Calculated properties

Formula; Case; Theory; Remark; Result
interstitial Cl in amorphous In-Ga-Zn oxide (In:Ga:Zn = 2:3:1); at a site where it rests at charge -1 as a chloride ion, with Cl bonded to In at 2.55 Å, In at 2.76 Å, Fermi level at the conduction band minimum, against ½Cl2; HSE06 (relaxed in HSE06); "a learned potential made the glass; not checked against measurements; one site in one model; includes a lasting rearrangement of the glass"; formation energy in charge state -1 -0.59 eV
atomic N adsorbed on Ru(0001) precovered with 0.6 cymene per nm²; 1.59 nm² cell, cymene: p-cymene; RPBE//rev-vdW-DF2; the same calculation in rev-vdW-DF2 missed its lab check on clean surfaces; E_form using NH3 gas and H2 gas as references 0.00 eV
CH3CHOH adsorbed on Rh(111) precovered with 1.3 hfac per nm²; 1.57 nm² cell, hfac: hexafluoroacetylacetonate; r2SCAN+rVV10//rev-vdW-DF2; "the same calculation in rev-vdW-DF2 missed its lab check on clean surfaces; the slab's lower magnetic state isn't used"; ΔEf (vs. CH4(g), H2O(g), H2(g)) 1.00 eV
In substituting for Hf near the a-HfO2/a-In2O3 interface; located 0.4 Å from interface 1 within amorphous HfO2, 6 O nearest neighbours, EF at VBM(a-In2O3), μ referenced to tetragonal In, hcp Hf; hybrid DFT (HSE06); "one site in one model; not converged with the cell's size; a hybrid's energy for a metal is a doubtful reference; not checked against measurements"; defect formation energy in charge state -1 8.52 eV